DFT results

Ti₂Mo₄Co₇ in R3m
functional: GGA-PBE
density of states within about 0.4 eV of the Fermi level: 1.267 states/eV per atom

ordered Sn₀.₃₇₅Si₀.₆₂₅ in P3m1
functional: PET-OMat-S (machine-learned potential)
elastic constant C44: 26.77 GPa

ReSeO₆ in P6/mmm, pressurized to 3 GPa
functional: DFT-LDA
lattice constant a: 7.132 Å
lattice constant c: 7.438 Å
density: 5.491 g/cm³
mean distance to the nearest neighbour: 1.850 Å
shortest distance from O to its first shell of neighbours: 1.821 Å
longest distance from O to its first shell of neighbours: 1.898 Å

HfVMnOs in F4̄3m
functional: GGA-PBE
remark: doubtful
density of states within about 0.2 eV of the Fermi level: 0.266 states/eV per atom

Co3Al2GeO8 in Imm2, -0.75% uniaxial strain along [100]
functional: rigid-ion Morse (force field)
volume: 9.8 Å³ per atom

YNbO4 in Cmmm, at 2.5 GPa
functional: GGA-PBE
lattice constant a: 6.916 Å
lattice constant b: 7.122 Å
lattice constant c: 3.233 Å
density: 5.127 g/cm³
mean distance to the nearest neighbour: 2.027 Å
shortest distance from Y to its first shell of neighbours: 2.215 Å
measured: YNbO4 (β-fergusonite, C2/c) at ambient pressure: density 5.57 g/cm³ (calculated from cell)

BiIn₃O₆ in R3, +2% biaxial strain parallel to (0001)
functional: GGA-PBEsol
strain normal to the (0001) plane: -2.279 %

WZ indium phosphide
functional: revPBE
lowest optical phonon at the zone centre (negative if imaginary): 52.98 cm⁻¹